{"compound": "DyP5", "space_group": "P21/m", "system": "(10-1) surface, ending in 2 P over DyP2", "method": "r²SCAN", "outer atoms move out from slab middle (P) [Å]": -0.44}
{"compound": "PbLa3I3", "space_group": "I4132", "system": "(110) surface, ending in half a plane of La2I4 over PbLa3I3", "method": "r2SCAN+rVV10", "outer atoms move out from slab middle (La) [Å]": -0.37}
{"compound": "potassium lanthanum hexacyanoferrate(II)", "space_group": "P-31c", "system": "(10-10)-oriented surface, 2 N termination above KLaN2", "method": "r²SCAN", "outer atoms move out from slab middle (N) [Å]": 0.04}
{"compound": "Be1 Te2 Zn1(100) surface", "space_group": "Pmn2_1", "system": "Be1 Te2 Zn1 termination above Be1 Te2 Zn1", "method": "r2SCAN+rVV10", "outer atoms move out from slab middle (Zn) [Å]": -0.46, "outer atoms move out from slab middle (Be) [Å]": -0.55}
{"compound": "beta-yttrium trifluoride(010) surface", "system": "F termination above YF", "method": "r²SCAN", "outer atoms move out from slab middle (F) [Å]": -0.02}
{"compound": "Ba2 Ca1 Te3(10-10) surface", "space_group": "P-3m1", "system": "BaTe termination above CaTe", "method": "r2SCAN+rVV10", "outer atoms move out from slab middle (Ba) [Å]": -0.15, "outer atoms move out from slab middle (Te) [Å]": 0.16}
{"compound": "Ag3 Bi1 Cd2 O6(010) surface", "space_group": "C2/m", "system": "Cd termination above AgO2", "method": "r²SCAN", "outer atoms move out from slab middle (Cd) [Å]": -0.15}
{"compound": "Al3 La1 Ni2(111) surface", "space_group": "Cmcm", "system": "La termination above Ni", "method": "r²SCAN", "outer atoms move out from slab middle (La) [Å]": -0.04}
{"compound": "Lu2Ru2O7", "space_group": "Fd-3m", "system": "(110) surface, ending in half a plane of O over half a plane of LuRu, half a plane of O and LuRuO3", "method": "r²SCAN", "outer atoms move out from slab middle (O) [Å]": -0.14}
{"compound": "S1 Sc4(0001) surface", "space_group": "R-3m", "system": "Sc termination above Sc and S", "method": "r²SCAN", "outer atoms move out from slab middle (Sc) [Å]": -0.08}
{"compound": "orthorhombic calcium tin oxide(001) surface", "system": "2 O termination above O", "method": "r²SCAN", "outer atoms move out from slab middle (O) [Å]": -0.20}
{"compound": "Ca1 Ir2 Si2(001) surface", "space_group": "I4/mmm", "system": "half a layer of Ca termination above Si", "method": "r²SCAN", "outer atoms move out from slab middle (Ca) [Å]": -0.22}
{"compound": "BiMgVO5", "space_group": "P21/c", "system": "(10-2) surface, ending in O over BiO, O, V, Mg and O", "method": "r²SCAN", "outer atoms move out from slab middle (O) [Å]": 1.02}
{"compound": "K1 O1 Tl1(001) surface", "space_group": "C2/m", "system": "K termination above O", "method": "r²SCAN", "outer atoms move out from slab middle (K) [Å]": -0.20}
{"compound": "Ba3Al2Sn2", "space_group": "Immm", "system": "(011) surface, ending in half a plane of Ba over Ba and Sn", "method": "r²SCAN", "outer atoms move out from slab middle (Ba) [Å]": -0.30}
{"compound": "C12H14N2NiO4(10-1) surface", "space_group": "C2/c", "system": "half a layer of H termination above 0.5 H (out of C2H), half a layer of H, half a layer of N, half a layer of C, half a layer of CH, half a layer of H, half a layer of H, H, H, half a layer of CH, half a layer of C, half a layer of N, half a layer of H, C2H0.5 (out of C2H), O, half a layer of H and O", "method": "r2SCAN+rVV10", "outer atoms move out from slab middle (H) [Å]": 0.08}
{"compound": "HfTi6Sn4", "space_group": "R-3m", "system": "(0001) surface, ending in Sn over 3 Ti", "method": "r²SCAN", "outer atoms move out from slab middle (Sn) [Å]": 0.25}
{"compound": "Se2 Tb1 Tl1(10-14) surface", "space_group": "R-3m", "system": "Se termination above TlTb", "method": "r2SCAN+rVV10", "outer atoms move out from slab middle (Se) [Å]": -0.04}
{"compound": "La4PTe2S", "space_group": "P2/m", "system": "(111) surface, ending in 2 La over PTe2S", "method": "r2SCAN+rVV10", "outer atoms move out from slab middle (La) [Å]": -0.20}
{"compound": "Au2 Cs2 S4 Sn1(001) surface", "space_group": "Fddd", "system": "CsAu termination above 2 S", "method": "r2SCAN+rVV10", "outer atoms move out from slab middle (Au) [Å]": -0.04, "outer atoms move out from slab middle (Cs) [Å]": 0.00}
{"compound": "GdYO3", "space_group": "Pnma", "system": "(012) surface, ending in YO over O", "method": "r²SCAN", "outer atoms move out from slab middle (Y) [Å]": -0.32, "outer atoms move out from slab middle (O) [Å]": -0.04}
{"compound": "Ag1 In1 Mg2 S4(101) surface", "space_group": "I-42m", "system": "half a layer of Ag termination above S", "method": "r²SCAN", "outer atoms move out from slab middle (Ag) [Å]": -0.92}
{"compound": "strontium hypophosphite(001) surface", "space_group": "C2/c", "system": "HO termination above O", "method": "r2SCAN+rVV10", "outer atoms move out from slab middle (O) [Å]": -0.13, "outer atoms move out from slab middle (H) [Å]": 0.39}
{"compound": "Mg(NH3)(H5BN)2", "space_group": "P21/c", "system": "(110) surface, ending in half a plane of H over half a plane of H, HB, 2 H (out of H2B), half a plane of N2H4, half a plane of H, half a plane of N2H4, B (out of H2B), half a plane of H, 2 H, 2 H, MgN2, half a plane of H and MgH2", "method": "r2SCAN+rVV10", "outer atoms move out from slab middle (H) [Å]": -0.28}
{"compound": "NiIrO4", "space_group": "Cmmm", "system": "(100) surface, ending in O over NiIrO2", "method": "r²SCAN", "outer atoms move out from slab middle (O) [Å]": 0.04}
{"compound": "zirconium trisulfide(101) surface", "space_group": "P2_1/m", "system": "S termination above S and ZrS", "method": "r2SCAN+rVV10", "outer atoms move out from slab middle (S) [Å]": 0.04}
{"compound": "SrCu2Sb2", "space_group": "P4/nmm", "system": "(100) surface, ending in SrCu2Sb2 over SrCu2Sb2", "method": "r²SCAN", "outer atoms move out from slab middle (Sr) [Å]": -0.12}
{"compound": "cadmium selenide(10-10) surface", "space_group": "P6_3mc", "system": "half a layer of Cd2Se2 termination above CdSe", "method": "r2SCAN+rVV10", "outer atoms move out from slab middle (Cd) [Å]": -0.66, "outer atoms move out from slab middle (Se) [Å]": 0.19}
{"compound": "monoclinic lanthanum tantalate(001) surface", "system": "O termination above La", "method": "r²SCAN", "outer atoms move out from slab middle (O) [Å]": -0.03}
{"compound": "BaMnS2", "space_group": "Cmcm", "system": "(100) surface, ending in BaMnS2 over BaMnS2", "method": "r2SCAN+rVV10", "outer atoms move out from slab middle (Mn) [Å]": -0.57, "outer atoms move out from slab middle (S) [Å]": 0.09, "outer atoms move out from slab middle (Ba) [Å]": -0.14}
{"compound": "sodium metastannate(001) surface", "space_group": "C2/c", "system": "half a layer of Na termination above 3 O", "method": "r²SCAN", "outer atoms move out from slab middle (Na) [Å]": -0.35}
{"compound": "NbRuSb half-Heusler(100) surface", "system": "half a layer of Ru termination above NbSb", "method": "r²SCAN", "outer atoms move out from slab middle (Ru) [Å]": -0.36}